Calculated properties

We ran OFR2 on PbHgTe2 (space group #12) and found that its density of states within about 0.4 eV of the Fermi energy is 0.345 states/eV per atom.
We ran MS1 on MnAl2Ge (space group Cmcm) (spins ferromagnetic) and found that its density of states within about 0.4 eV of the Fermi energy is 0.262 states/eV per atom, its spin polarization near the Fermi level is 23.54 % and its max. atomic spin moment ms is 1.022 μB.
We ran r2SCAN meta-GGA on Ti3NbSi2 (space group Cmcm) and found that its density of states within about 0.4 eV of the Fermi energy is 0.549 states/eV per atom and its configurational energy (Fmm2 ordering taken as zero) is 0.045 meV atom⁻¹.
We ran r2SCAN meta-GGA on Ta2MnAu9 (space group #123) and found that its density of states within about 0.4 eV of the Fermi energy is 0.802 states/eV per atom, its spin polarization near the Fermi level is -5.23 % and its max. atomic spin moment ms is 4.577 μB.
We ran GGA-PBEsol on Y6AsP4Bi (space group #12) (uniaxial ε_[001] = +1.6%, ε⊥ = 0) and found that its density of states within about 0.4 eV of the Fermi energy is 0.164 states/eV per atom, its E(ε) − E(0) is 2.645 meV atom⁻¹ and its uniaxial stress (tension positive) is 2.278 GPa.
When NbTe2 (space group #187) (under uniaxial strain of -3% in the [1-100] direction) is calculated with HSE06+D3(BJ), the density of states within about 0.4 eV of the Fermi energy is 0.584 states/eV per atom, the E(ε) − E(0) is 8.419 meV atom⁻¹ and the uniaxial stress (tension positive) is -3.714 GPa.
We ran r2SCAN meta-GGA on La4BiAs2Te (space group #74) and found that its density of states within about 0.4 eV of the Fermi energy is 0.318 states/eV per atom and its configurational energy (P2/m ordering taken as zero) is 29.24 meV atom⁻¹.
We ran DFT-LDA on VW3O8 (space group Pmmm) and found that its density of states within about 0.4 eV of the Fermi energy is 0.417 states/eV per atom.
We ran r2SCAN meta-GGA on Li2RuO3 (space group #71) and found that its density of states within about 0.4 eV of the Fermi energy is 0.229 states/eV per atom, its spin polarization near the Fermi level is -76.12 % and its max. atomic spin moment ms is 1.470 μB.
We ran r2SCAN meta-GGA on Mn3Fe3PdNi (space group #63) (under 1.5 GPa) and found that its density of states within about 0.4 eV of the Fermi energy is 0.666 states/eV per atom, its spin polarization near the Fermi level is -59.66 % and its max. atomic spin moment ms is 3.573 μB.
We ran HISS on ordered Mg2Sc3Hf0.5Zr0.5 (space group #139) (+2% (001) biaxial strain) and found that its density of states within about 0.4 eV of the Fermi energy is 0.692 states/eV per atom, its E(ε) − E(0) is 1.711 meV atom⁻¹ and its ⟨σ∥⟩ (tension positive) is 0.667 GPa.
When VPt2S2Se4 (space group #164) (spin polarisation off) is calculated with rev-vdW-DF2, the density of states within about 0.4 eV of the Fermi energy is 0.639 states/eV per atom and the relative energy vs. FM start is 262.1 meV per V atom.
When ordered Ge2.5Si1.5C3 (space group #8) (+2% (001) biaxial strain) is calculated with r2SCAN meta-GGA, the density of states within about 0.4 eV of the Fermi energy is 0.068 states/eV per atom and the ⟨σ∥⟩ (tension positive) is 5.770 GPa.
We ran rev-vdW-DF2 on Si9C7 (space group #160) (remark: doubtful) and found that its density of states within about 0.4 eV of the Fermi energy is 0.226 states/eV per atom.
We ran SCAN on InB7P6As2 (space group #156) (+1.6% (0001) biaxial strain) and found that its density of states within about 0.4 eV of the Fermi energy is 0.110 states/eV per atom.
When MnFe4Pt3Pd4 (space group #47) ([100]–[010] shear strain: +1.5%) is calculated with HSE12s (remark: not the ground state), the density of states within about 0.4 eV of the Fermi energy is 0.319 states/eV per atom, the spin polarization near the Fermi level is -27.44 % and the max. atomic spin moment ms is 4.409 μB.